DFT-r2SCAN gives the 197Au Mössbauer parameters of Mg₈Pt₂Au (C2/m) a Mössbauer quadrupole splitting of gold of -1.21 mm/s, a zz component of the Au electric-field-gradient tensor in its principal axis system of -11.2 ×10²¹ V/m² and an Au-site field-gradient asymmetry parameter of 0.32.
DFT-r2SCAN gives the 197Au Mössbauer parameters of La₂AgAu (Pm) a Mössbauer quadrupole splitting of gold of 2.15 mm/s, a zz component of the Au electric-field-gradient tensor in its principal axis system of 20.2 ×10²¹ V/m² and an Au-site field-gradient asymmetry parameter of 0.12.
DFT-r2SCAN gives the 197Au Mössbauer parameters of CaAuIn₄ (Pmma) a Mössbauer quadrupole splitting of gold of 2.41 mm/s, a zz component of the Au electric-field-gradient tensor in its principal axis system of 21.1 ×10²¹ V/m² and an Au-site field-gradient asymmetry parameter of 0.69.
DFT-r2SCAN predicts that the 197Au Mössbauer parameters of LuAu₄ (I4/m) has a Mössbauer quadrupole splitting of gold of -0.88 mm/s, a zz component of the Au electric-field-gradient tensor in its principal axis system of -7.66 ×10²¹ V/m² and an Au-site field-gradient asymmetry parameter of 0.69.
DFT-r2SCAN gives the 193Ir Mössbauer parameters of YNiIr₂B (P4/mmm) a Mössbauer quadrupole splitting of iridium of -3.14 mm/s, a zz component of the Ir electric-field-gradient tensor in its principal axis system of -18.9 ×10²¹ V/m² and an Ir-site field-gradient asymmetry parameter of 0.70.
DFT-r2SCAN predicts that the 197Au Mössbauer parameters of MgAg₂Au (I4̄m2) has a Mössbauer quadrupole splitting of gold of 0.17 mm/s, a zz component of the Au electric-field-gradient tensor in its principal axis system of 1.63 ×10²¹ V/m² and an Au-site field-gradient asymmetry parameter of 0.00.
DFT-r2SCAN predicts that the 193Ir Mössbauer parameters of TiV₅Ir₂ (P4̄m2) has a Mössbauer quadrupole splitting of iridium of -0.43 mm/s, a zz component of the Ir electric-field-gradient tensor in its principal axis system of -2.77 ×10²¹ V/m² and an Ir-site field-gradient asymmetry parameter of 0.26.
DFT-r2SCAN gives the 197Au Mössbauer parameters of AuIn₂Ga₂ (P4/mbm) a Mössbauer quadrupole splitting of gold of 2.32 mm/s, a zz component of the Au electric-field-gradient tensor in its principal axis system of 21.9 ×10²¹ V/m² and an Au-site field-gradient asymmetry parameter of 0.00.
DFT-r2SCAN gives the 193Ir Mössbauer parameters of SrNi₂Ir (R3m) a Mössbauer quadrupole splitting of iridium of 2.67 mm/s, a zz component of the Ir electric-field-gradient tensor in its principal axis system of 17.3 ×10²¹ V/m² and an Ir-site field-gradient asymmetry parameter of 0.00.
DFT-r2SCAN predicts that the 197Au Mössbauer spectrum of Ba3RhAu (P21/m) has a Mössbauer quadrupole splitting of gold of 0.71 mm/s, a zz component of the Au electric-field-gradient tensor in its principal axis system of 5.86 ×10²¹ V/m² and an Au-site field-gradient asymmetry parameter of 0.98.
DFT-r2SCAN predicts that the 197Au Mössbauer spectrum of LaPd2Au3 (P6/mmm) has a Mössbauer quadrupole splitting of gold of -2.82 mm/s, a zz component of the Au electric-field-gradient tensor in its principal axis system of -23.4 ×10²¹ V/m² and an Au-site field-gradient asymmetry parameter of 0.94.
DFT-r2SCAN predicts that the 197Au Mössbauer parameters of Ca₂AuGa₃ (Cm) has a Mössbauer quadrupole splitting of gold of 2.23 mm/s, a zz component of the Au electric-field-gradient tensor in its principal axis system of 21.0 ×10²¹ V/m² and an Au-site field-gradient asymmetry parameter of 0.13.
DFT-r2SCAN predicts that the 193Ir Mössbauer parameters of CaRhIrAl₂ (P4/nmm) has a Mössbauer quadrupole splitting of iridium of -0.60 mm/s, a zz component of the Ir electric-field-gradient tensor in its principal axis system of -3.87 ×10²¹ V/m² and an Ir-site field-gradient asymmetry parameter of 0.00.
DFT-r2SCAN predicts that the 197Au Mössbauer spectrum of CaAu2Zn3 (P6/mmm) has a Mössbauer quadrupole splitting of gold of -1.09 mm/s, a zz component of the Au electric-field-gradient tensor in its principal axis system of -10.3 ×10²¹ V/m² and an Au-site field-gradient asymmetry parameter of 0.00.
DFT-r2SCAN gives the 197Au Mössbauer parameters of Sc₄AuC₂As (P6̄m2) a Mössbauer quadrupole splitting of gold of 2.06 mm/s, a zz component of the Au electric-field-gradient tensor in its principal axis system of 19.4 ×10²¹ V/m² and an Au-site field-gradient asymmetry parameter of 0.00.
r²SCAN+rVV10 gives the 197Au Mössbauer parameters of Y₄AuTe₂S (P2/m) a Mössbauer quadrupole splitting of gold of -3.34 mm/s, a zz component of the Au electric-field-gradient tensor in its principal axis system of -29.0 ×10²¹ V/m² and an Au-site field-gradient asymmetry parameter of 0.73.